| formula | space group | method | result |
|---|---|---|---|
| sodium indium bromide (Na3InBr6) | P-31c | r2SCAN+rVV10 | E_f -1.47 eV/atom |
| Hf-Ni-Cu compound HfNiCu | I4mm | r2SCAN | (ρλ)_max (worst transport axis) 17.8 ×10⁻¹⁶ Ω m² |
| Y-Ni-Cu compound YNi4Cu | P-6m2 | r2SCAN | reflectivity at 450 nm 57 %; reflectivity at 550 nm 63 %; reflectivity at 633 nm 64 %; reflectivity at 650 nm 64 % |
| cerium silver germanide (CeAg2Ge2) | I4/mmm | r2SCAN | partial DOS of Ce 5d states at EF per eV and Ce atom 0.40; partial DOS of Ce 4f states at EF per eV and Ce atom 0.37; partial DOS of Ag 4d states at EF per eV and Ag atom 0.042; partial DOS of Ge 4s states at EF per eV and Ge atom 0.018; partial DOS of Ge 4p states at EF per eV and Ge atom 0.21 |
| Y-Au-Ga-Al compound Y2Au3Ga4Al | P-4m2 | r2SCAN | ε1 at 633 nm -0.97; ε″(633 nm) 20 |
| iridium bromide (IrBr3) | P-31m | r2SCAN+rVV10 | effective mass of conduction electrons within the a–b plane 1.9 m₀; electron effective mass along c 0.91 m₀ |
| Mn-Rh-Pt compound Mn2RhPt | P4/mmm | r2SCAN | mean Bader basin volume V_Bader of Mn 10.4 Å3; mean Bader basin volume V_Bader of Rh 16.7 Å3; mean Bader basin volume V_Bader of Pt 19.3 Å3 |
| K2TlCrBr6 | P21/c | HSE06 | highest Cr on-site moment magnitude within atom-centered spheres 2.95 μ_B |
| Ca2ZnO3 | Cmc21 | r2SCAN shifted to the HSE06 gap | refractive index na at 589 nm 1.85; nb(589 nm) 1.83; nc(589 nm) 1.82 |
| Li2MnCO7P | P21/m | r2SCAN+U | volume magnetization μ0M 0.35 T |
| strontium vanadium sulfide (SrV4S7) | P21/c | r2SCAN | mean Bader basin volume V_Bader of Sr 20.3 Å3; mean Bader basin volume V_Bader of V 9.5 Å3; mean Bader basin volume V_Bader of S 24.2 Å3 |
| Y8PtAs3Te4 | R-3m | r2SCAN+rVV10 | 4d-projected electron count per Y site in the occupied bands 2.0; 5d-projected electron count per Pt site in the occupied bands 8.9; normalized first moment of the occupied Pt 5d projected density of states about EF -3.68 eV; 4s-projected electron count per As site in the occupied bands 1.5; normalized first moment of the occupied As 4s projected density of states about EF -11.22 eV; 4p-projected electron count per As site in the occupied bands 4.0 |
| calcium zirconium iron silicide (CaZrFe4Si4) | P4/mmm | r2SCAN | mean atoms-in-molecules (AIM) charge on Ca 1.32 e; mean atoms-in-molecules (AIM) charge on Zr 1.64 e; mean atoms-in-molecules (AIM) charge on Fe 0.04 e; mean atoms-in-molecules (AIM) charge on Si -0.78 e |
| Hg2P2Se6 | C2/c | r2SCAN+rVV10 | elastic constant C11 60.6 GPa; elastic constant C12 23.6 GPa; elastic constant C13 7.4 GPa; elastic constant C22 81.2 GPa; elastic constant C23 8.0 GPa; elastic constant C33 33.9 GPa |
| ordered ScGa0.5Al1.5 | Fmmm | r2SCAN | volume-normalized absorption cross section of a small nanosphere in water (400–700 nm) 13 μm²/μm³; volume-normalized absorption cross section of a small nanosphere in water (700–1350 nm) 4.9 μm²/μm³ |
| AgTiS2 | R-3m | r2SCAN | ε1 at 633 nm 1.7; ε″(633 nm) 7.5 |